crystal & symmetry & functional & remark & result \\
\hline
LaPd$_6$P$_4$ & P-6m2 & r2SCAN & - & states at the Fermi level 0.41 per eV per atom \\
TbGa$_6$ & P4/nbm & r2SCAN & - & states at the Fermi level 0.13 per eV per atom \\
SrCuF4 & I41/a & r2SCAN+U & - & electrons per atom (filled shells, Cu 3d) 9.1; band centre from the valence band top (filled shells, Cu 3d) -2.15 eV; electrons per atom (filled shells, F 2p) 5.7; band centre from the valence band top (filled shells, F 2p) -1.76 eV \\
Nb$_2$Ru$_5$SiB$_2$ & P4/mbm & r2SCAN & - & field gradient Vzz (B) -0.08 ×10²¹ V/m²; field gradient's asymmetry (B) 0.82; quadrupole coupling size (B) 0.080 MHz; highest NQR line (B) 0.044 MHz \\
TiMnCu4Zn2 & P4/mmm & r2SCAN & - & quadrupole coupling size (Mn) 1.31 MHz; highest NQR line (Mn) 0.392 MHz; field gradient Vzz (Cu) -0.77 ×10²¹ V/m²; field gradient's asymmetry (Cu) 0.87; quadrupole coupling size (Cu) 4.07 MHz; highest NQR line (Cu) 2.28 MHz \\
LaNi$_2$Si & R-3m & r2SCAN & - & elastic constant (C11) 199 GPa; elastic constant (C12) 70.2 GPa; elastic constant (C13) 70.4 GPa; elastic constant (C33) 163 GPa; elastic constant (C44) 10.4 GPa; elastic constant (C14) -11.9 GPa \\
Ba$_2$SrPd$_4$Sn$_3$ & P-4m2 & r2SCAN & - & width of hyperbolic range 0.00 eV; mean interband ε2 from 800 to 2500 nm 31 \\
CaTiPt$_2$ & P4/mmm & r2SCAN & - & reflectance (450 nm) 42 %; reflectance (550 nm) 56 %; reflectance (633 nm) 57 %; reflectance (650 nm) 56 % \\
NbOI$_2$Br & C2 & r2SCAN+rVV10 & - & elastic constant (C46) 0.7 GPa \\
CuZn$_3$InS$_5$ & P1 & GW (G0W0 from r2SCAN) & - & quasiparticle weight at valence top 0.71; quasiparticle weight at conduction bottom 0.79 \\
CaPt4Bi & F-43m & r2SCAN & - & states at Fermi level with spin-orbit coupling 0.57 per eV per atom \\
Cs$_3$NaNp$_2$O$_9$ & P-3m1 & r2SCAN shifted to the HSE06 gap + SOC & - & refractive index at long wavelengths 2.08; electronic permittivity 4.32; refractive index at 589 nm 2.19; birefringence at long wavelengths 0.000; birefringence at 589 nm 0.002; onset of direct absorption at 1 per μm 2.51 eV \\
Pt$_{13}$In$_9$ & C2/m & r2SCAN & - & mean Bader basin volume (Pt) 19.5 Å³; mean Bader basin volume (In) 15.0 Å³ \\
MgTa$_3$S$_6$ & P6$_3$22 & r2SCAN & - & states at Fermi level with spin-orbit coupling 0.30 per eV per atom; cohesive energy with spin-orbit coupling 5.56 eV/atom \\
BiSc$_4$Te$_3$ & I4/mmm & r2SCAN+rVV10 & metallic, and in good metals electrons carry most of the heat & bulk over shear modulus 1.93; longitudinal sound speed 4.32 km/s; transverse sound speed 2.39 km/s; mean sound speed 2.66 km/s; Debye temperature 269 K; minimum lattice thermal conductivity 0.58 W/(m K) \\
Tl3Sb2AsTe6 & C2/m & r2SCAN+rVV10 & - & electrons per atom (filled shells, Te 5s) 1.8; band centre from the valence band top (filled shells, Te 5s) -11.18 eV; electrons per atom (filled shells, Te 5p) 4.2; band centre from the valence band top (filled shells, Te 5p) -2.65 eV \\
RbAgZrSeS$_2$ & P2$_1$/m & r2SCAN+rVV10 & - & mean Bader basin volume (Rb) 26.8 Å³; mean Bader basin volume (Ag) 19.0 Å³; mean Bader basin volume (Zr) 12.8 Å³; mean Bader basin volume (Se) 33.0 Å³; mean Bader basin volume (S) 29.0 Å³ \\
RbNa$_2$NbO$_4$ & I-42m & r2SCAN shifted to the HSE06 gap & - & onset of direct absorption at 1 per μm 6.34 eV; calculated onset above band gap 0.60 eV; onset of direct absorption at 10 per μm 6.79 eV; direct absorption at 589 nm 0.00 per μm; efficiency of an ideal solar cell 0.5 μm thick by direct absorption 0.0 % \\
CsHg$_2$PuCl$_8$ & P-1 & r2SCAN+rVV10 & - & distance to the next valence band of its spin 0.16 eV; distance to the valence top of the other spin 2.15 eV \\
Fr$_2$TlInBr$_6$ & Fm-3m & r2SCAN+rVV10 & - & mean electron mass 0.32 m_e \\
Cs2RbMgCl5 & Immm & r2SCAN+rVV10 & - & electron mass (along a) 0.45 m_e; electron mass (along b) 0.48 m_e; electron mass (along c) 0.52 m_e \\
YAuSe$_2$ & P-42$_1$m & r2SCAN & - & nearest neighbours (Au–Se) 2.70 Å; nearest neighbours (Y–Se) 2.82 Å \\
C$_{12}$H$_{32}$Cl$_2$CuN$_4$O$_8$ & P-1 & r2SCAN+rVV10 & - & shear modulus 4.4 GPa; Young's modulus 11.8 GPa; Poisson ratio 0.35; density 1.64 g/cm³; hydrostatic bulk modulus 12.7 GPa; universal anisotropy index 2.4 \\
Ta$_2$CAs & R3m & r2SCAN & - & states at the Fermi level per eV per atom of its element (Ta 5d) 0.65; states at the Fermi level per eV per atom of its element (C 2p) 0.10; states at the Fermi level per eV per atom of its element (As 4s) 0.026; states at the Fermi level per eV per atom of its element (As 4p) 0.16 \\